Simulation summary

Calculations on In on the Sn site in Sc₃Ir₂NiSn₃ (space group P6̄2m) (16.7% In substitution) with r²SCAN yield a lattice parameter a of 7.560 Å, a c-axis length of 3.286 Å, an average bond length at the dopant site (4 nearest neighbors) of 2.749 Å and a change in cell volume per atom of -0.225 %. Calculations on Co₂AgCu₂Al₅ (space group Cm) with PET-OMat-S (machine-learned potential) yield a K_0 of 121 GPa. Calculations on BaY₂S₃ (space group P3̄m1) with r²SCAN yield a mean atomic volume of 24.2 Å³/atom. With PET-OMAD-S (machine-learned potential), we obtain for Sr₂LaRh (space group R3m) (remark: without LO-TO splitting) a highest Γ-point phonon frequency of 138 cm⁻¹. Calculations on BaAu₂SnSb (100) (space group I4̄m2) (slab thickness = 4.7 Å) with r²SCAN yield a γ_surf of 0.56 J/m². With GGA-PBEsol, we obtain for Pt on the Au site in YRhAuAg (space group Pmmm) (1/8 substitution) (remark: doubtful) an electronic DOS in a window of about ±0.4 eV centered on the Fermi energy of 0.133 states/eV per atom. Calculations on ScPdSi (001) (space group Pnma) (slab thickness = 11.2 Å) with r2SCAN+SOC yield a γ_surf of 1.88 J/m². With r2SCAN+rVV10, we obtain for AuInSn (space group Cm) an electronic DOS in a window of about ±0.4 eV centered on the Fermi energy of 0.347 states/eV per atom. Calculations on the (101) surface of La2Ni2O5 (space group P42/m) (8.3 Å film) with GGA-PBEsol (remark: doubtful: the cell isn't fully relaxed) yield a γ_surf of 1.22 J/m². With r²SCAN, we obtain for Ba₁₂Sr₁₀CaMg (space group C2/m) a mean atomic volume of 58.7 Å³/atom. Calculations on a 2D sheet of MnCoNiSe₃ (space group P2₁/m) (layer count 1) with rVV10 (remark: doubtful) yield an E_f of -0.17 eV per atom. With rVV10, we obtain for ZrV₂Te₆ (space group C2/m) a mean atomic volume of 28.2 Å³/atom.